- Sr3Al2Ge4 (C2/m), (110) facet, 15.8 Å slab: r2SCAN meta-GGA (remark: doubtful: the differences between the cells may be largely numerical noise or rounding) workfunction 3.1 eV
- Mo2Sb3 (C2/m): r2SCAN meta-GGA average volume per atom 21 Å³ per atom
- CaAg2Se2 (P-3m1), (11-20) facet, 6.4 Å slab: DFT (PBEsol) E_vac − E_CBM 3.7 eV
- Ti2RhC (R-3m), (11-20) facet, 4.4 Å slab: AM05 workfunction 3.2 eV